Calculated properties

1. La2Ni2Ag3 (C2/m): DFT (r2SCAN) average Bader volume per La atom 22.1 Å^3, average Bader volume per Ni atom 17.2 Å^3, average Bader volume per Ag atom 21.2 Å^3
2. Li2Si (R-3m): DFT (r2SCAN) Si 3p orbital occupancy per atom 3.6, mean energy of the filled silicon 3p states measured from the Fermi level -2.31 eV